Calculated properties

Crystal; Symmetry; System; Method; Remark; Result
SiCl₄ on an a-Si₃N₄ slab with 4.3 NH₂ and 4.3 NH per nm²; -; molecular adsorbate, areal density 0.86 nm⁻²; RPBE-D3//r2SCAN+rVV10; "not checked against measurements; one small patch, and a learned potential made the glass; the surface is metastable, as it has a lower form; a bond of the surface opens"; adsorption energy, negative when adsorption is favourable -0.87 eV
one Mg atom on free-standing monolayer 1H-WSe2 with O in place of one Se of the upper face; -; -; rev-vdW-DF2 on r2SCAN+rVV10 geometries; not checked against measurements; "E_a for penetration of the sheet from above, from the landing site 4.67 eV; ΔE‡ for upward passage through the sheet, relative to the landing site on the lower face 4.12 eV"
the gas-phase reaction Hf(tBu)Cl3 → HfCl3 + tBu; -; -; CCSD(T)//PBE0-D3(BJ); not checked against measurements; bond dissociation enthalpy, ΔH_298 284.0 kJ/mol
hydroxylated monoclinic HfO2(-111), with 2.3 terminal OH and 2.3 bridging OH per nm²; -; "reaction O-HfI3* + H2O → O-HfI2(OH)* + HI (co-reactant's ligand exchange; following O-H* + HfI4 → O-HfI3* + HI; the grafted Hf is bonded to two O and one OH of the surface), 1.31 nm² cell"; rev-vdW-DF2//r2SCAN+rVV10; "r2SCAN+rVV10 missed its lab check on barriers; the barrier may be largely the molecule's release from another site"; "E_a from the adsorbed state 1.30 eV; E_TS − E(separated reactants) -0.26 eV; reverse barrier from an intermediate 0.27 eV; max(E_j − E_i) over all states i and later states j of the reaction path, including the desorbed state 1.69 eV"
gas-phase reaction Rh(allyl)(chd) + H2 → RhH(chd) + propene; -; chd: 1,3-cyclohexadiene; transition-state theory on CCSD(T)//PBE0-D3(BJ); "not checked against measurements; a lower saddle may have been missed; oxidative addition wasn't searched"; "log10(k′/s⁻¹), with k′ the pseudo-first-order rate constant at 100 Pa co-reactant and 200 °C -15.4; log10(k′/s⁻¹), with k′ the pseudo-first-order rate constant at 100 Pa co-reactant and 300 °C -12.0; log10(k′/s⁻¹), with k′ the pseudo-first-order rate constant at 100 Pa co-reactant and 400 °C -9.6"
a Si dangling bond (backed by three Si) with added F near the interface of HfO2 on Si(001); -; 0.7 Å into the Si from interface 2, the lower (001) face of Si against HfO2; HISS; "one site in one model; the site was built around H, so may be tight; a lower structure may be missing; the passivant also bonds to other atoms; not checked against measurements"; "passivation energy relative to F₂ molecules (negative if exothermic) with the Fermi level at Si midgap -5.16 eV; energy of passivation by HF with elimination of 1/2 H₂ (E_F midway between the Si VBM and CBM, negative if exothermic) -2.12 eV"
tantalum(IV) carbide; Fm-3m; randomly placed Al atoms on Ta sites, 12% of Ta sites, equivalent to 5.8 per 100 total lattice sites; r2SCAN on PBEsol geometries; -; DOS at E_F 0.26 states/(eV atom)
the gas-phase dissociative ionization e⁻ + Cu(OMe) → Cu + OCH3⁺ (rearranged) + 2 e⁻; -; -; PBE0-D3(BJ)//ωB97X-D3(BJ); not checked against measurements; minimum energy thermochemically required for the reaction at 0 K 9.60 eV
h-boron nitride; -; hydrogen–vacancy defect pair (Hᵢ–V_B), at the measured lattice, charge 0, spin 1, about C2v symmetry, nucleus: N with 3 B at 1.44 to 1.45 Å, 2.36 Å from the atom with the most spin, mean of 2 alike, the higher in isotropic coupling's size of 2 such; PBEsol on HSE06 geometries; -; "isotropic part of the nitrogen-14 hyperfine tensor 6.04 MHz; axial part b of the ¹⁴N hyperfine interaction (A∥ = a_iso + 2b) 1.77 MHz; Voronoi atomic spin population ρ 0.056 electrons"
perovskite modification of CaTiO₃; -; (111) film clamped to the lattice of SrRuO3, space group Pc; r2SCAN+rVV10; not checked against measurements; "effective coordination number (ECN) of titanium 5.7; maximum displacement d_max of Ti from its ideal site 0.12 Å; maximum displacement d_max of O from its ideal site 0.45 Å"
Al(C₂H₅)I₂(ads) on Al₃Ta(110) with Al termination; -; -; r2SCAN+rVV10//rev-vdW-DF2; the same calculation in rev-vdW-DF2 missed its lab check; "surface binding energy of the adsorbate, E_b (negative if bound) -2.36 eV; formation energy relative to Al(s), CH₄(g), HI(g) and H₂(g) -2.82 eV"
the 180° domain wall on (100) in polar orthorhombic (Pca21) Hf0.5Zr0.5O2; -; with the tetragonal pattern kept and the polar layers shifted by half a cell, cations ordered in planes that alternate along c, at -2% biaxial strain across the polar axis; HSE06 on r2SCAN+rVV10 geometries; not checked against measurements; "domain wall formation energy (DWE) 468.5 mJ/m²; coherent domain-wall motion barrier per step, with O kept in its cation tetrahedron 9.2 mJ/m²"